DFT results

Crystal; System; Theory; Remark; Result
amorphous HfO2 with 6.7 OH/nm²; reaction O-H* + Hf(OiPr)4 → O-Hf(OiPr)3* + iPrOH (Hf(OiPr)4 = tetraisopropoxohafnium), lateral cell area 2.39 nm², under 10 Pa of gas; transition-state theory on ωB97M-V//r2SCAN+rVV10; "r2SCAN+rVV10 missed its lab check on sticking probabilities; one patch of a glass that a learned potential made"; "Arrhenius activation energy at 250 °C, relative to the adsorbed state 0.81 eV; common logarithm of the forward reaction rate coefficient (per second, from the adsorbed state) at 250 °C 5.0; log10 of the reverse rate constant in s⁻¹ at 250 °C 12.0; log10 γ (γ = reaction probability per collision) at 250 °C 0.0"
bare TiN(100); "reaction ZrCl4 → ZrCl3* + Cl* at a full inhibitor layer of butanethiol (bound by BuSH → C4H9S* + ½ H2; 5.6 per nm²), 1.78 nm² cell, gas at 10 Pa"; transition-state theory on r2SCAN+rVV10; "not checked against measurements; from a constrained structure, not a true saddle; other bonds change too; the inhibitors move aside, over an unknown barrier; the reference layer relaxed to a lower form; the top is only an upper limit; the top may be a constrained point on the way into the layer; with estimated vibrations"; "log10 of the net rate per site in s⁻¹ at 150 °C, ignoring competing reactions -32.2; log10 of the net rate per site in s⁻¹ at 250 °C, ignoring competing reactions -26.2; log10 of the net rate per site in s⁻¹ at 350 °C, ignoring competing reactions -22.1"
amorphous SiO2 with 4.1 OH/nm²; "H2 adsorbed on a full inhibitor layer of dichlorodimethylsilane (bound by SiMe2Cl2 + H* → SiC2H6Cl* + HCl; 2.8 per nm²), in-plane cell area 1.45 nm²"; r2SCAN+rVV10; "one patch of a glass that a learned potential made; the slab has a lower form"; "dipole moment change per cell upon adsorption (positive end outward = positive) 0.01 e Å; zero-point energy correction to the adsorption energy 0.05 eV; ΔS_ads (harmonic, 250 °C, 1 bar) -70 J/(mol K)"
bare W(110) slab; "HfCl4 adsorbed on a full inhibitor layer of benzoic acid (bound by PhCOOH → C7H5O2* + ½ H2; 2.0 per nm²), less one molecule per cell,, in-plane cell area 1.48 nm²"; r2SCAN+rVV10; not checked against measurements; adsorption energy of the intact molecule, negative when bound -3.54 eV
bare Cu(111) slab; "dicarbonyl(cyclopentadienyl)(ethyl)ruthenium adsorbed on a full inhibitor layer of aniline (bound by aniline → C6H6N* + ½ H2; 5.4 per nm²), less one molecule per cell,, in-plane cell area 1.48 nm²"; r2SCAN+rVV10; not checked against measurements; adsorption energy of the intact molecule, negative when bound -0.57 eV
bare Ru(0001); "reaction Ru(acac)3 → Ru(acac)2* + acac* (Ru(acac)3 = tris(acetylacetonato)ruthenium) at a full inhibitor layer of acetic acid (bound by AcOH → C2H3O2* + ½ H2; 7.6 per nm²), less one molecule per cell,, 1.57 nm² cell, gas at 10 Pa"; transition-state theory on r2SCAN+rVV10; "not checked against measurements; a surface atom is drawn up, over an unknown barrier; from a constrained structure, not a true saddle; the final products' energy is unknown; with estimated vibrations"; "log10 of the net rate per site in s⁻¹ at 150 °C, ignoring competing reactions -69.0; log10 of the net rate per site in s⁻¹ at 250 °C, ignoring competing reactions -57.2; log10 of the net rate per site in s⁻¹ at 350 °C, ignoring competing reactions -49.2"